At the hybrid DFT (HSE06) level, a chemically disordered alloy of Y0.625Gd0.375AlO3 (#62) shows a calculated energy band gap of 7.14 eV.

At the hybrid DFT (HSE06) level, a random alloy of ZrSe2.667S0.333 (P21/m) shows a calculated energy band gap of 1.16 eV.

At the hybrid DFT (HSE06) level, a random alloy of Y0.625Ca0.375TiO3 (Pnma) shows a calculated energy band gap of 1.29 eV.

According to DFT (r2SCAN), HgBeSe2 (I-42d) has a calculated energy band gap of 1.37 eV.

According to hybrid DFT (HSE06), a chemically disordered alloy of Y6W0.25Te0.75O12 (#148) has a calculated energy band gap of 4.64 eV.

At the hybrid DFT (HSE06) level, a chemically disordered alloy of Ba3NbAsO8 (#166) shows a calculated energy band gap of 6.29 eV.

At the hybrid DFT (HSE06) level, a chemically disordered alloy of AgGa0.875Al0.125Se2 (#122) shows a calculated energy band gap of 1.50 eV.

At the DFT (r2SCAN) level, cubic BaSnO3 (Pm-3m) shows a calculated energy band gap of 1.57 eV. Experiment gives BaSnO3 (Pm-3m) a band gap of 3.1 eV (perovskite).

According to hybrid DFT (HSE06), a chemically disordered alloy of LuTa0.9Nb0.1O4 (#15) has a calculated energy band gap of 5.42 eV.

At the hybrid DFT (HSE06) level, a chemically disordered alloy of Sc0.375Lu0.625VO4 (#141) shows a calculated energy band gap of 4.34 eV.

At the hybrid DFT (HSE06) level, a chemically disordered alloy of Ge0.257Cd0.743Te (#216) (remark: The cell didn't keep the structure that is given, since its atoms moved up to 1.1 Å from their sites, so its values are those of a distorted form) shows a calculated energy band gap of 1.45 eV.

At the hybrid DFT (HSE06) level, a chemically disordered alloy of ZnGe0.375Ti0.625O3 (#148) shows a calculated energy band gap of 4.74 eV.

According to hybrid DFT (HSE06), a chemically disordered alloy of Sb0.5Bi1.5S3 (#62) has a calculated energy band gap of 1.94 eV.

According to hybrid DFT (HSE06), a random alloy of AgGa0.633Al0.367O2 (R-3m) has a calculated energy band gap of 2.33 eV.

According to DFT (r2SCAN), the calcium gallium nitride Ca3Ga2N4 (#15) has a calculated energy band gap of 2.56 eV.

According to hybrid DFT (HSE06), a chemically disordered alloy of P0.25Cu1.75O (#224) (remark: The cell didn't keep the structure that is given, since its atoms moved up to 1.4 Å from their sites, so its values are those of a distorted form) has a calculated energy band gap of 0.28 eV.

At the hybrid DFT (HSE06) level, a chemically disordered alloy of Pb0.121Cd0.879Te (#216) (remark: The cell didn't keep the structure that is given, since its atoms moved up to 1.0 Å from their sites and it was strained by 4%, so its values are those of a distorted form) shows a calculated energy band gap of 1.57 eV.

At the DFT (r2SCAN) level, the niobium nickel phosphide NbNiP (#62) shows a calculated energy band gap of 0.00 eV.

At the hybrid DFT (HSE06) level, a chemically disordered alloy of CdSe0.886Te0.114 (#216) shows a calculated energy band gap of 1.47 eV.

At the hybrid DFT (HSE06) level, a chemically disordered alloy of CuB0.875In0.125S2 (#122) shows a calculated energy band gap of 2.77 eV.

According to hybrid DFT (HSE06), a chemically disordered alloy of Zn0.75Co0.25PtF6 (#148) has a calculated energy band gap of 3.43 eV.

According to hybrid DFT (HSE06), a chemically disordered alloy of Dy0.5Gd1.5O3 (#206) (remark: 4f levels left out) has a calculated energy band gap of 5.23 eV.

According to hybrid DFT (HSE06), a random alloy of Sn0.619W0.381S2 (P-3m1) has a calculated energy band gap of 0.50 eV.

According to r²SCAN+rVV10, the thallium iodide TlI (#63) has a calculated energy band gap of 2.40 eV. In the lab, TlI (Cmcm) shows a band gap of 2.8 eV.

At the DFT (r2SCAN) level, cubic perovskite SrSnO3 shows a calculated energy band gap of 2.20 eV. Measurements on SrSnO3 (perovskite, Pnma) find an optical gap of 4.06 eV.

According to hybrid DFT (HSE06), a chemically disordered alloy of Ru0.125Zr0.875O2 (#14) has a calculated energy band gap of 2.21 eV.

According to hybrid DFT (HSE06), a random alloy of YNiSb0.486Bi0.514 (F-43m) has a calculated energy band gap of 0.37 eV.

At the hybrid DFT (HSE06) level, a chemically disordered alloy of Sc2Te1.125S1.875 (#70) shows a calculated energy band gap of 1.11 eV.

According to DFT (r2SCAN), the lanthanum molybdenum oxide La6MoO12 (#148) has a calculated energy band gap of 2.78 eV.

At the DFT (r2SCAN) level, PbFCl-type PrOCl (remark: 4f levels left out) shows a calculated energy band gap of 5.11 eV.

At the hybrid DFT (HSE06) level, a chemically disordered alloy of Zn0.625Ni0.375WO4 (#13) shows a calculated energy band gap of 4.21 eV.

At the DFT (r2SCAN) level, Sr4PdTl3 (P4/mmm) shows a calculated energy band gap of 0.00 eV.